Compound, Symmetry, Case, Functional, Remark, Work-function shift Δφ with respect to the clean surface [eV]
Cu (copper), No. 225, "solute Sb on the (111) surface, unreconstructed stepped (332) surface, 11.7 Å wide terraces, close-packed B steps with triangular microfacets, one first-layer Cu at the step bottom replaced by Sb every 7.6 Å along the step", PBEsol, converged only to about 0.04 eV, 0.08
W (tungsten), No. 229, "solute In on the (110) surface, In embedded in the topmost layer midway between steps, replacing one W, In–In spacing 8.2 Å parallel to the steps, which run along [1-11] between 11.6 Å terraces on non-reconstructed vicinal (5 4 -1)", PBEsol, converged only to about 0.04 eV, -0.06
Co (cobalt), No. 225, "solute Cu on the (111) surface, vicinal (332) face without reconstruction, 11.3 Å terraces separated by close-packed B ledges (triangular microfacets), one Cu solute per 7.3 Å of ledge, incorporated in place of an edge Co atom", PBEsol, converged only to about 0.04 eV, 0.01
Ir (iridium), No. 225, "solute Cu on the (111) surface, (332) vicinal, no reconstruction, step B (close-packed, triangular microfacet), 12.5 Å terraces, Cu_ad on the terrace (fcc hollow), 1 Cu/8.1 Å of step", PBEsol, converged only to about 0.04 eV, -0.51